Simulation summary

formula & system & method & remark & result \\
\hline
gaseous Si(CH2SiMe3)F3 & name: trifluoro(trimethylsilylmethyl)silane & PBE0-D3(BJ)//ωB97X-D3(BJ) & not checked against measurements & vertical ionization energy 10.47 eV; adiabatic ionization energy 9.49 eV \\
gaseous Pt(PF3)4 & name: tetrakis(trifluorophosphine)platinum & r2SCAN-D4//ωB97X-D3(BJ) & not checked against measurements & vertical ionization energy 9.47 eV; adiabatic ionization energy 8.43 eV; adiabatic electron affinity 0.86 eV; anion vertical detachment energy 3.19 eV \\
gaseous Zr(NEtMe)2 & name: bis(ethylmethylamido)zirconium & r2SCAN-D4//ωB97X-D3(BJ) & not checked against measurements; a ground state's spin is unsure & vertical ionization energy 5.45 eV; adiabatic ionization energy (the cation is rearranged) 5.01 eV; vertical electron affinity 0.23 eV; adiabatic electron affinity 0.34 eV \\
gaseous Mo(PMe3)2 & name: bis(trimethylphosphine)molybdenum & ωB97M-V//ωB97X-D3(BJ) & not checked against measurements & vertical ionization energy 4.11 eV; adiabatic ionization energy 4.03 eV \\